DFT results

crystal  space group  case  method  result
UOs$_2$Si$_2$  No. 12  -  HSE06  density of states within about 0.4 eV of the Fermi level 0.335 states/eV per atom; largest spin moment on one atom 1.918 μB
TiNbWCo$_9$  No. 38  Al at the Co position (next to 8 Co, 2 Nb and 2 W), substitution level 1/18  MS1  density of states within about 0.4 eV of the Fermi level 0.595 states/eV per atom
MgTl$_2$Cl$_4$(001) surface  No. 12  15.1 Å thick  vdW-DF-C09  computed band gap 3.48 eV
BeZn$_7$Te$_8$  No. 38  In at the Zn position (site 1 of 4), substitution level 1/14  r2SCAN  substitution energy 1.46 eV
ordered Cs$_{0.5}$Na$_{0.5}$PbBr$_3$  No. 146  neutral vacant Na site, supercell size: 40 atoms  r2SCAN  mean outward shift of the defect site's first shell of neighbours 0.321 Å; largest shift of a host atom 0.465 Å
Nb2Al3Pt3  Pmmn  -  r2SCAN  volume 15.7 Å³/atom
AlBiO$_4$(100) surface  No. 65  13.0 Å thick  r2SCAN+D3(BJ)-ATM  work function 7.36 eV
Sr4Sn2Bi5  P2/m  (001) surface, 9.9 Å film  r2SCAN+SOC  density of states within about 0.2 eV of the Fermi level 0.610 states/eV per atom